Simulation summary

Formula; Symmetry; Method; Remark; Lattice thermal conductivity (T = 300 K, boundary mean free path Λb = 20 nm) [W/m·K]; Lattice thermal conductivity (T = 300 K, boundary mean free path Λb = 100 nm) [W/m·K]; Lattice thermal conductivity (T = 300 K, boundary mean free path Λb = 1000 nm) [W/m·K]
3C-SiC; F-43m; HSE06 (partly with r2SCAN force constants) + Boltzmann transport (3- and 4-phonon and isotope scattering); only informally compared with measurements; 39.0; 120; 304